Simulation summary

We ran r2SCAN meta-GGA on GaAl3N4 (space group Pm) (-2% biaxial strain in the (010) plane) and found that its lowest optical phonon at the zone centre (negative if imaginary) is 184.7 cm⁻¹, its mean electronic relative permittivity is 4.426 and its long-wavelength refractive index (mean over directions) is 2.104.

When MnBN2 (space group P-6m2) is calculated with rVV10, the lowest optical phonon at the zone centre (negative if imaginary) is -27.16 cm⁻¹.

When CsBa2AsBr2 (space group P-6m2) (-1.5% biaxial strain in the (0001) plane) is calculated with DFT (PBE), the lowest optical phonon at the zone centre (negative if imaginary) is 29.59 cm⁻¹.

We ran MACE-MPA-0 (machine-learned potential) on CuZnO2 (space group P3m1) and found that its lowest optical phonon at the zone centre (negative if imaginary) is 35.56 cm⁻¹.

We ran MACE-MPA-0 (machine-learned potential) on AgSbOSe (space group P3m1) and found that its lowest optical phonon at the zone centre (negative if imaginary) is -137.4 cm⁻¹.

We ran EAM (force field) on Co3Fe (space group Pm-3m) and found that its lowest optical phonon at the zone centre (negative if imaginary) is 201.6 cm⁻¹.

We ran DFT (PBE) on Pb2CGe (space group P-4m2) and found that its lowest optical phonon at the zone centre (negative if imaginary) is 39.13 cm⁻¹.

We ran DFT-LDA on NiAs-type SnCu (space group P6_3/mmc) (under uniaxial strain of +0.5% in the [0001] direction) and found that its lowest optical phonon at the zone centre (negative if imaginary) is 125.0 cm⁻¹.